Simulation summary

[PBE0-D3(BJ)] gas-phase reaction WCl4(OH)2 → WCl3(OH)2 + Cl: W-Cl distance to the leaving ligand in the reactant = 2.386 Å, total Wiberg-Mayer bond order to the leaving ligand = 0.70, relaxed force constant of the bond that breaks = 146 N/m, Bader charge on the leaving ligand in the reactant = -0.56 e, electronic dissociation energy to unrelaxed fragments = 317 kJ/mol